r²SCAN gives orthorhombic Cu2ZnGeS4 ([010] axis strained uniaxially by -1.6%) a longest distance from Cu to its first shell of neighbours of 2.295 Å and a mean transverse strain of 0.463 %.